DFT results

r2SCAN run on W3Mn (Cmmm) (remark: without LO-TO splitting) finished: top optical phonon = 253 cm-1
r2SCAN run on Zr6C2O (No. 162) finished: energy of formation = -1.14 eV/atom